First-principles data

1. NbPt3S6Se2 (P2/m): GFN1-xTB (tight binding) atomic volume 17.1 Å3/atom